Computed values

amorphous multicomponent oxide with In, Ga and Zn cations in a mole ratio of 1:3:6, Zn atom (bonded to 4 O at 1.89 to 2.12 Å), defect-free, quenched sample 7 by HSE06 on r²SCAN geometries (remark: such values missed their lab check; a learned potential made the glass) → ⁶⁷Zn quadrupole coupling constant (C_Q) -23.1 MHz
amorphous multicomponent oxide with In, Ga and Zn cations in a mole ratio of 3:1:2, Zn atom (bonded to 4 O; 2.45 Å from the defect) at interstitial H (charge +1; as a hydroxyl; nearest metals Zn at 2.4 Å, Zn at 2.5 Å, Zn at 2.7 Å, Zn at 2.8 Å and Ga at 3.1 Å) by HSE06 on r²SCAN geometries (remark: such values missed their lab check; a learned potential made the glass) → ⁶⁷Zn quadrupole coupling constant (C_Q) 23.9 MHz